Computed values

## slab model of the monoclinic HfO2 (011) surface (P21/c, free-standing, 8 cation layers), at -3% biaxial strain, bare
r2SCAN+rVV10 results
remark: not checked against measurements
interlayer spacing between cation layers 1 and 2 (numbered from the surface, averaged over both faces): 1.479 Å
interlayer spacing between cation layers 2 and 3 (numbered from the surface, averaged over both faces): 2.151 Å
interlayer spacing between cation layers 3 and 4 (numbered from the surface, averaged over both faces): 1.614 Å
interlayer spacing between cation layers 4 and 5 (numbered from the surface, averaged over both faces): 2.142 Å

## slab model of the tetragonal ZrO2 (100) surface (P42/nmc, free-standing, 5 cation layers), indexed on a 3.6 × 3.6 × 5.2 Å cell, bare
r2SCAN+rVV10 results
remark: not checked against measurements
interlayer spacing between cation layers 1 and 2 (numbered from the surface, averaged over both faces): 1.362 Å
interlayer spacing between cation layers 2 and 3 (numbered from the surface, averaged over both faces): 2.008 Å

## a free-standing (111) film of 5 cation layers cut from polar orthorhombic (Pca21) Hf0.5Zr0.5O2, polar axis c, Hf and Zr in alternate planes, with 1 × (O replaced by N on the positive face and H⁺ added on the negative face) per 45 Å² cell
r2SCAN+rVV10 results
remark: not checked against measurements
vertical distance from cation layer 1 to cation layer 2, counted from the surface with positive bound charge: 2.908 Å
vertical distance from cation layer 2 to cation layer 3, counted from the surface with positive bound charge: 2.948 Å
vertical distance from cation layer 3 to cation layer 4, counted from the surface with positive bound charge: 2.953 Å
vertical distance from cation layer 4 to cation layer 5, counted from the surface with positive bound charge: 2.937 Å